CaCdSi (P4/nmm); r²SCAN; near-Fermi-level density of states (DOS, window half-width ≈ 0.2 eV): 0.178 states/eV per atom; direction-averaged Drude plasma frequency: 1.754 eV; in-plane Drude plasma frequency: 1.978 eV; Drude ħω_p (c-axis component): 1.183 eV; ρ × λ (directional average): 65.75 10⁻¹⁶ Ω m²; ρ<sub>0λ</sub> within the basal plane: 56.24 10⁻¹⁶ Ω m²
monoclinic SrAl<sub>2</sub>O<sub>4</sub> (strontium monoaluminate) (C2), under biaxial strain of -1.5% in the (010) plane; r²SCAN; total (electronic + ionic) dielectric constant: 11.2